{"formula": "GaInBAs3", "sg": "Imm2, #44", "case": "Sn at the In position, 1/5 substitution", "xc": "r²SCAN", "calculated largest eigenvalue gap in the neighborhood of the Fermi level [eV]": 0.237, "calculated gap between the highest occupied and lowest unoccupied levels [eV]": 0.000}